Computed values

Rb2AlGaSiGe in Cm by r2SCANh => E_mix (ref. Rb₂Ga₂SiGe and Rb₂Al₂SiGe, both P-6m2) 2.400 meV/atom